Simulation summary

LiZrIrSn (space group F-43m); PET-OMat-S (machine-learned potential); shear modulus (Hill average) 71.64 GPa; Young's modulus (Hill average) 183.1 GPa; elastic constant C11 199.4 GPa; elastic constant C12 106.3 GPa; elastic constant C44 95.67 GPa; Poisson's ratio (Hill average) 0.278
Ca4AuCu (space group I422), (001) biaxial strain, ε∥ = +2%, ε⊥ = 0; r2SCAN; mean distance to the nearest neighbour 3.176 Å; shortest distance from Cu to its first shell of neighbours 3.176 Å; longest distance from Cu to its first shell of neighbours 3.333 Å